Computed values

* ReSi18N30H11 (space group P1): DFT-HSE06 computed lowest direct bandgap 2.00 eV
* cuprite dicopper oxide: r2SCAN+rVV10 ΔH_f -0.5 eV per atom; vs measured: formation enthalpy -168.6 kJ/mol (cuprite, 298 K)
* AlV2O5 (space group C2/c): r2SCAN+U computed electronic band gap 0.5 eV
* iron(III) oxybromide (space group Pca2_1): r2SCAN+U computed electronic band gap 1.8 eV